Computed values

Crystal	Method	Remark	Dissociation enthalpy at 298 K [kJ/mol]	Reaction entropy at 298 K and 1 bar [J/(mol K)]
gas-phase reaction [RhCl(PF3)2]2 → 2 RhCl(PF3)2	PBE0-D3(BJ)	not checked against measurements	241.5	222